{"formula": "fluorinated (111) facet of bixbyite-phase In2O3 with 3.4 bridge-bonded F per nm²", "case": "etch step *InF2 + *O + HF(g) + HF(g) → *InF2-F + *O-H + HF(g) (HF splitting its H-F bond over InF2 and O, with a second HF as the proton's relay), A_cell = 1.78 nm²", "xc": "r2SCAN+rVV10", "ZPVE correction to ΔE_coads of the two molecules in the pre-reaction state [eV]": 0.15, "ΔZPE of reaction (isolated reactants to isolated products) [eV]": 0.11}
{"formula": "β-Si3N4(0001) with 6.0 NH2 and 6.0 NH per nm²", "case": "etch step (*N)2(*NH)SiF + HF(g) + H2O(g) → (*N)2SiF2···*NH2 + H2O(g) (HF adding across the Si-N back bond (to *NH), with H2O as the proton's relay; biaxially strained by +4%), 1.62 nm² cell", "xc": "r2SCAN+rVV10", "ZPVE correction to ΔE_coads of the two molecules in the pre-reaction state [eV]": 0.19, "ΔZPE of reaction (isolated reactants to isolated products) [eV]": 0.14}
{"formula": "Si(100)-(2×1), with one H on each dimer atom", "case": "etch step (*Si)2(*SiH)SiF + HF(g) + H2O(g) → (*Si)2SiF2 + *SiH2 + H2O(g) (HF breaking the Si-Si dimer bond, with H2O as the proton's relay; doped with P; P in place of a subsurface Si, two bonds from the site), 1.18 nm² cell", "xc": "r2SCAN+rVV10", "remark": "a state is metallic, and so sensitive to the k-mesh", "ZPVE correction to ΔE_coads of the two molecules in the pre-reaction state [eV]": 0.17}